Computed values

Crystal  Space group  System  Theory  Remark  Result
Cd4HgSe2Te3  R3m  +2.4% uniaxial strain along [11-20]  HSE06 hybrid DFT  -  calculated band gap Eg 0.67 eV
plutonium monoselenide  Pm-3m  -  HSE06 hybrid DFT  -  calculated band gap Eg 0.00 eV
PtMn3  P-4m2  uniaxially strained by +0.8% along [100]  SevenNet-0 (machine-learned potential)  doubtful  strain energy per atom 0.252 meV/atom; σ_uniaxial (tensile > 0) 0.796 GPa
Al2CaP2  P6_3/mmc  -  r2SCAN meta-GGA  -  hole effective mass (harmonic mean over directions) 0.249 mₑ; Hill-averaged shear modulus GH 52.30 GPa; E_VRH 126.8 GPa; elastic tensor component C11 151.6 GPa; elastic tensor component C12 37.91 GPa
CrIn2O6  I-42m  -  DFT (PBEsol)  -  elastic tensor component C13 109.8 GPa; elastic tensor component C33 229.0 GPa; elastic tensor component C44 36.10 GPa; VRH Poisson's ratio 0.356; speed of sound (longitudinal, polycrystalline) 6.085 km s⁻¹; S-wave velocity of the polycrystalline material 2.873 km s⁻¹
plutonium trifluoride  P6_3/mmc  -  PBEsol+U  -  net magnetization 1.25 μ_B/atom
Ga2BaSe4  Cccm  -  PET-MAD-S 1.6 (machine-learned potential)  -  volume per atom 29.3 Å3/atom
SnSmO  P4/nmm  at the lattice parameters of LuSnO  PBEsol+SOC  -  net magnetization 1.72 μ_B/atom
BiNa2LaS4  P2/m  at the lattice parameters of LaAg2BiS4  HSE06 hybrid DFT  -  calculated Eg (direct) 2.841 eV
Ca2ZrSnS6  P21/c  +1.6% biaxial strain in the (001) plane, other dimensions held  HSE06@PBE  -  calculated Eg (direct) 1.426 eV
MgCd2Hg2Se5  C2/m  -  DFT-LDA  doubtful: it includes the strain energy of another functional's geometry  formation energy per atom -0.52 eV/atom
AuPdSn4  I-4m2  -  BEEF-vdW  -  density of states within about 0.2 eV of the Fermi energy 0.465 states/eV per atom
ordered HgSe0.125S0.375Te0.5  C2  -  r2SCAN meta-GGA  -  volume per atom 31.0 Å3/atom
Tl2TaTi3C2  P3m1  at p = 4.5 GPa  optB86b-vdW  -  density of states within about 0.2 eV of the Fermi energy 0.372 states/eV per atom
TaMoSi2C4  P3m1  P3m1 order with 10% unlike pairs  PET-MAD-S 1.6 (machine-learned potential)  -  energy relative to the P3m1 ordering with 20% unlike pairs 17.07 meV/atom
Al2Fe3Ge  P-3m1  -  DFT-LDA  -  net magnetization 0.13 μ_B/atom
Fe6TiGe4Si2  P6/mmm  -  DFT (PBEsol)  doubtful  cell length a 4.879 angstrom; lattice parameter c 7.793 angstrom; theoretical density 7.540 g/cc; ⟨dNN⟩ 2.418 angstrom; d_min(Si–first shell) 2.353 angstrom; maximum first-shell bond length around silicon 2.353 angstrom
La2Zn5Al3  P-4m2  -  r2SCAN meta-GGA  -  volume per atom 19.9 Å3/atom
Ti2SrEuO6  I-42m  at p = 4 GPa  r2SCAN meta-GGA  -  density of states within about 0.2 eV of the Fermi energy 0.711 states/eV per atom; near-EF spin polarization 82.88 %; maximum atom-resolved spin moment 6.379 μB
HfPd2  I4/mmm  -  PET-OMat-S (machine-learned potential)  -  formation energy per atom -0.83 eV/atom
OsMnBaO6  P312  -4.5% (0001) biaxial strain, out-of-plane dimension fixed  HSE06 hybrid DFT  doubtful  net magnetization 0.11 μ_B/atom
AlZn2NaSe4  Ama2  -  N12  -  formation energy per atom -0.67 eV/atom
Ni3Fe3V2  Pmmm  -  r2SCAN meta-GGA  doubtful  density of states within about 0.2 eV of the Fermi energy 0.552 states/eV per atom; near-EF spin polarization -88.99 %; maximum atom-resolved spin moment 2.585 μB
Ti3ScP2  I4mm  -  r2SCAN+SOC  -  calculated band gap Eg 0.00 eV
VTl2SCl5  I4mm  (001) biaxial strain, ε = +3%  HSE12  -  calculated band gap Eg 2.48 eV
C20H17ClN2O4  P1  at p = 3 GPa  rVV10  -  maximum first-shell bond length around oxygen 1.494 angstrom; relative change in volume ΔV/V0 -12.05 %
Sn3GeSi8  Cm  -  DFT (PBEsol)  -  density of states within about 0.4 eV of the Fermi energy 0.128 states/eV per atom
Cs2PdHgBr6  I4/mmm  -3% uniaxial strain along [100]  HSE06 hybrid DFT  -  calculated Eg (direct) 2.614 eV; strain energy per atom 1.371 meV/atom; σ_uniaxial (tensile > 0) -0.405 GPa
ZrBaN2  R-3m  -  PET-OMAD-S (machine-learned potential)  -  Hill-averaged shear modulus GH 88.80 GPa; E_VRH 220.2 GPa; elastic tensor component C11 261.7 GPa; elastic tensor component C12 78.41 GPa; elastic tensor component C13 68.88 GPa; elastic tensor component C33 316.2 GPa
Sn4Ir4MgLi  Pmm2  -  r2SCAN meta-GGA  -  volume per atom 18.5 Å3/atom
Al4NAsSb2  P3m1  at the lattice parameters of Ga4NAsSb2  r2SCAN meta-GGA  -  ⟨dNN⟩ 2.324 angstrom; average first-shell bond length around the Al site 2.421 angstrom
Mo2Ti2WC5  R3m  -  DFT (PBEsol)  -  density of states within about 0.2 eV of the Fermi energy 0.468 states/eV per atom